Calculated properties

Compound & Space group & Case & Functional & Calculated minimum direct band gap [eV] \\
\hline
rhombohedral ZnSnSSe & R3m & two-dimensional (2D) nanosheet, 3 layers & DFT-LDA & 1.091 \\